Calculated properties

Pb2(SO4)F2 (lead fluoride sulfate) (C2/c), v_F by r2SCAN with HSE06 band edges (remark: further charges may be stable) -> E(+1/-1) - E_VBM 3.33 eV, E_CBM - E(+1/-1) 1.73 eV
MnSrSbF (P4/nmm), (101) facet, Sb termination above MnF, from the bulk band edges by r2SCAN meta-GGA -> EA 3.68 eV
C8H6Br2CdN4 (Cmcm) by r2SCAN+rVV10 -> exfoliation energy (E_exf) 25.8 meV/Å^2, E_exf per atom 56 meV atom⁻¹, monolayer ionization potential 5.31 eV, single-layer electron affinity 4.56 eV, vertical distance between the top and bottom atoms of a layer 4.77 Å
Ba3NF3 (P2_1/m), v_N by r2SCAN with HSE06 band edges (remark: further charges may be stable) -> zero-phonon energy for hole capture at a centre of charge +1 1.49 eV, reorganization energy for hole capture by the q = +1 defect 0.62 eV, mean energy of the phonons coupled to hole capture by a centre of charge +1 32 meV, Huang–Rhys factor (lower bound) for hole capture in the +1 charge state 19.1, classical barrier for nonradiative hole capture in charge state +1 0.31 eV, Eem (radiative h⁺ capture, initial charge +1) 0.87 eV
β-tellurium(IV) oxide (Pbca), Nb_Te by HSE06 hybrid DFT (remark: further charges may be stable) -> E(+1/-1) - E_VBM 2.42 eV, E_CBM - E(+1/-1) 0.88 eV
Mo0.25Ge0.75O2 (P4_2/mnm), random alloy by HSE06 hybrid DFT -> calculated energy gap 1.52 eV
ZnCd2Se3 (Imm2), H_i by DD-RSH-CAM -> E(+1/-1) - E_VBM 2.01 eV, E_CBM - E(+1/-1) 0.22 eV
wurtzite BAs (P63mc), (11-20) surface, ending in BAs over BAs, from the bulk band edges by r2SCAN meta-GGA -> ionization energy 4.67 eV